DFT results

We ran r2SCAN+rVV10 on β-Si3N4(10-10) carrying NH2 at 4.5 per nm² and NH at 4.5 per nm², with 3.0 NH2 per nm² converted to Br (surface area of 1.32 nm² per cell) and found that its average Bader charge on added Br atoms coordinated to 1 Si is -0.74 e and its d_Br-Si (avg.), added Br bound to 1 Si is 2.273 Å.